Computed values

With DFT (PBEsol), we obtain for interstitial magnesium (Mg$_{i}$) in cubic GaSb (net charge +2 e) a Mg–Ga distance to the 4 nearest Ga neighbors of 2.80 angstrom and a Mg–Sb distance to the 6 nearest Sb neighbors of 3.09 angstrom.